When Li<sub>2</sub>YBiTe<sub>4</sub> (space group P2/m) is calculated with DFT (PBEsol), the harmonic average of the effective mass of holes over crystal directions is 0.257 m₀, the isotropic shear modulus μ (Hill approximation) is 20.78 GPa, the modulus of elasticity (Hill average) is 52.01 GPa, the isotropic Poisson ratio (VRH) is 0.251 and the polycrystalline longitudinal sound velocity is 3.208 km s⁻¹. When GaAl<sub>4</sub>PSb<sub>4</sub> (space group R3m) is calculated with HISS, the calculated direct gap E<sub>g</sub>,dir is 1.174 eV. We ran DFT (r2SCAN) on K<sub>6</sub>O<sub>2</sub>S (space group P-31m) (at 6 GPa) and found that its lowest zone-center optical phonon frequency (negative if imaginary) is -122.1 cm⁻¹. We ran DFT (r2SCAN) on WNi<sub>3</sub>MgZn (space group I4/mmm) and found that its crystal density is 9.842 g/cm^3, its mean nearest-neighbour distance is 2.571 Å, its length of lattice vector a is 3.799 Å, its lattice parameter c is 21.03 Å, its mean Zn–neighbor distance (12 nearest neighbors) is 2.611 Å and its mean Mg–neighbor distance (12 nearest neighbors) is 2.611 Å. We ran HISS on LiAlSnS<sub>4</sub> (space group I-4) and found that its calculated band gap is 4.36 eV. We ran PET-OMat-S (machine-learned potential) on CdAl<sub>4</sub>As<sub>4</sub>Te (space group R3m) and found that its isotropic shear modulus μ (Hill approximation) is 31.02 GPa, its modulus of elasticity (Hill average) is 79.20 GPa, its elastic stiffness coefficient c<sub>11</sub> is 106.3 GPa, its elastic stiffness coefficient c<sub>12</sub> is 36.86 GPa, its elastic stiffness coefficient c<sub>13</sub> is 30.84 GPa and its elastic stiffness coefficient c<sub>33</sub> is 122.7 GPa. We ran DFT (LDA) on GaAlB<sub>3</sub>N<sub>5</sub> (space group R3m) and found that its average electron effective mass is 0.45 m₀. When TeS (space group P1) (-3% biaxial strain in the (001) plane, other dimensions held) is calculated with PET-OMat-S+D3(BJ) (machine-learned potential), the ΔE vs. the undeformed cell is 8.268 meV/atom and the average in-plane stress (σ<sub>xx</sub> + σ<sub>yy</sub>)/2 (tensile > 0) is -1.934 GPa. When Fe2Pt3Mn (space group C2/m) is calculated with hybrid DFT (HSE06) (remark: not the ground state), the E<sub>f</sub> is -0.60 eV per atom. We ran DFT (PBEsol) on LaPdGe<sub>2</sub>Si (space group I4mm) (+1% biaxial strain in the (100) plane) and found that its density of states N(E) averaged over approximately E<sub>F</sub> ± 0.2 eV is 0.259 states/eV per atom and its average in-plane stress (σ<sub>xx</sub> + σ<sub>yy</sub>)/2 (tensile > 0) is 1.203 GPa. When YAlP<sub>2</sub> (space group P3m1) is calculated with vdW-DF2, the harmonic average of the effective mass of holes over crystal directions is 1.582 m₀. When ordered Cd<sub>0.25</sub>Zn<sub>0.75</sub>O (space group P-4m2) is calculated with BLYP (remark: without LO-TO splitting), the maximum zone-center phonon frequency (no LO-TO splitting) is 488 cm⁻¹. We ran hybrid DFT (HSE06) on NbCuNi<sub>6</sub> (space group Cmmm) (at 8 GPa) (remark: without LO-TO splitting) and found that its maximum zone-center phonon frequency (no LO-TO splitting) is 291 cm⁻¹. We ran r2SCAN+rVV10 on ordered Hg<sub>0.5</sub>Cd<sub>0.5</sub>Te (space group P3m1) (on the lattice of PbCdTe2) and found that its lowest zone-center optical phonon frequency (negative if imaginary) is -27.01 cm⁻¹. We ran DFT (r2SCAN) on ScCuIn (space group F-43m) and found that its calculated band gap is 0.00 eV. We ran PET-MAD-S 1.6 (machine-learned potential) on Ti<sub>2</sub>In<sub>2</sub>N (space group R-3m) and found that its elastic stiffness coefficient c<sub>44</sub> is 57.33 GPa, its isotropic Poisson ratio (VRH) is 0.254, its polycrystalline longitudinal sound velocity is 5.292 km s⁻¹, its polycrystalline transverse sound velocity is 3.041 km s⁻¹ and its θ<sub>D</sub>^el is 395.5 K. We ran CAM-B3LYP on MgHg2Te3 (space group Cmc21) and found that its calculated band gap is 3.39 eV. We ran HISS+SOC on Cd2Hg2SSe2Te (space group C2) and found that its harmonic average of the effective mass of holes over crystal directions is 0.185 m₀ and its E<sub>mix</sub> (ref. Cd<sub>4</sub>SSe<sub>2</sub>Te and Hg<sub>4</sub>SSe<sub>2</sub>Te, both I-42m) is 0.521 meV/atom. When Lu<sub>2</sub>Te<sub>3</sub> (lutetium sesquitelluride) (space group P2<sub>1</sub>/m) is calculated with SevenNet-0 (machine-learned potential), the lowest zone-center optical phonon frequency (negative if imaginary) is 34.10 cm⁻¹. When K<sub>2</sub>AlO<sub>2</sub>F (space group P-3m1) is calculated with DFT (r2SCAN), the crystal density is 3.412 g/cm^3, the mean nearest-neighbour distance is 2.255 Å, the length of lattice vector a is 3.039 Å, the lattice parameter c is 9.502 Å and the mean bond length between the Al site and its 6 nearest neighbours is 2.002 Å. We ran DFT (r2SCAN) on Ru₂PdPtO₈ (space group Immm) (remark: without LO-TO splitting) and found that its maximum zone-center phonon frequency (no LO-TO splitting) is 729 cm⁻¹. When ordered Mg<sub>0.5</sub>Hg<sub>0.5</sub>O (space group R-3m) is calculated with AM05, the atomic volume is 13.5 A^3/atom. When Rb3NaH4Po4 (space group Imm2) is calculated with PET-MAD-S 1.6 (machine-learned potential), the E<sub>f</sub> is -0.57 eV per atom. When WAlSe4 (space group Cmmm) is calculated with PET-OMAD-S (machine-learned potential), the lowest zone-center optical phonon frequency (negative if imaginary) is -30.20 cm⁻¹. We ran G0W0+BSE on LaAlIn2O6 (space group R-3) and found that its n<sub>BSE</sub>(589 nm) is 2.004. When LaCu<sub>2</sub>Zn<sub>2</sub>B (space group P4/mmm) is calculated with DFT (PBEsol), the density of states N(E) averaged over approximately E<sub>F</sub> ± 0.2 eV is 0.572 states/eV per atom, the isotropic shear modulus μ (Hill approximation) is 42.94 GPa, the modulus of elasticity (Hill average) is 113.7 GPa, the elastic stiffness coefficient c<sub>11</sub> is 212.2 GPa, the elastic stiffness coefficient c<sub>12</sub> is 59.90 GPa and the elastic stiffness coefficient c<sub>13</sub> is 64.15 GPa. We ran rMS-RPBEl on LuTeCl (space group P4/nmm) and found that its E<sub>f</sub> is -1.50 eV per atom. When Ca<sub>3</sub>In<sub>3</sub>S<sub>3</sub>I<sub>2</sub>Cl (space group Cm) is calculated with r2SCAN+rVV10, the mean Cl–neighbor distance (3 nearest neighbors) is 2.739 Å and the mean I–neighbor distance (3 nearest neighbors) is 3.121 Å. When CsI<sub>2</sub> (space group C2/m) is calculated with hybrid DFT (HSE06), the calculated band gap is 2.62 eV. We ran hybrid DFT (HSE06) on Ge<sub>3</sub>In<sub>2</sub>S<sub>6</sub> (space group R3m) and found that its calculated band gap is 0.00 eV. We ran PBEsol on HSE06 bands + spin-orbit coupling on In<sub>2</sub>AlN<sub>3</sub> (space group P-3m1) (-0.8% biaxial strain in the (0001) plane) and found that its directionally averaged electron mobility at 300 K is 1361 cm²/Vs, its average electron mobility in the strained plane at 300 K is 1308 cm²/Vs, its electron drift mobility at 300 K, perpendicular to the strain plane is 1467 cm²/Vs, its p-type carrier mobility at 300 K (orientational average) is 49.63 cm²/Vs, its average μ<sub>h</sub> in the strain plane at 300 K is 40.24 cm²/Vs and its hole mobility μ<sub>h</sub> normal to the plane of strain at 300 K is 68.39 cm²/Vs. We ran hybrid DFT (HSE06) on Ti<sub>4</sub>NbS<sub>5</sub>Se<sub>5</sub> (space group P3m1) and found that its calculated band gap is 0.00 eV.